Calculated properties

V$_\text{Y}^{0}$ (next to 7 Ag and 1 Ga) in rhombohedral Y$_{4}$Ag$_{3}$Ga (space group R-3m) (pure-element reservoirs, 32-atom supercell) was studied in DFT (LDA) (remark: doubtful: it includes the strain energy of another functional's geometry), where its ΔE$_{f}$ equals 2.46 eV. A neutral Ir vacancy (site 1 of 2) in CrIr3 (space group Pmmn) (32-atom cell, Cr-rich) was studied in DFT-r2SCAN, where its ΔE$_{f}$ equals 1.06 eV. Within DFT-HSE06, Te$_\text{As}^{0}$ (site 1 of 2) in monoclinic Sc$_{6}$Sb$_{2}$As$_{3}$Te (space group C2/m) (pure-element reservoirs, 36-atom supercell) (remark: doubtful: it includes the strain energy of another functional's geometry) is found to have a ΔE$_{f}$ of 0.75 eV. Within DFT-HSE06, V$_\text{Al}^{0}$ (6-fold site) in inverse spinel NiAl$_{2}$O$_{4}$ (space group Imma) (pure-element reservoirs, 28-atom supercell) (remark: doubtful: it includes the strain energy of another functional's geometry) is found to have a ΔE$_{f}$ of 12.04 eV. Within r²SCAN+rVV10, V$_\text{K}^{0}$ in orthorhombic KHg$_{2}$AlS$_{4}$ (space group I222) (pure-element reservoirs, 32-atom supercell) is found to have a ΔE$_{f}$ of 4.68 eV. Within DFT-HSE06, V$_\text{Ge}^{0}$ (site 5 of 6) in monoclinic Ge$_{6}$S$_{3}$SeTe$_{2}$ (space group Pm) (pure-element reservoirs, 24-atom supercell) (remark: doubtful: it includes the strain energy of another functional's geometry) is found to have a ΔE$_{f}$ of -0.02 eV. N$_\text{i}^{0}$ in orthorhombic RhCo$_{6}$Ni$_{2}$Al$_{3}$ (space group Fmmm) (pure-element reservoirs, 36-atom supercell) was studied in DFT-r2SCAN (remark: doubtful: the cells may differ in a second way, such as a distortion that only some of them made, so their differences needn't come from the stated change), where its ΔE$_{f}$ equals 0.31 eV. Within r²SCAN+rVV10, V$_\text{Ti}^{0}$ (site 2 of 2) in rhombohedral Ba$_{3}$Ti$_{4}$O$_{9}$ (space group R-3m) (pure-element reservoirs, 32-atom supercell) is found to have a ΔE$_{f}$ of 1.95 eV.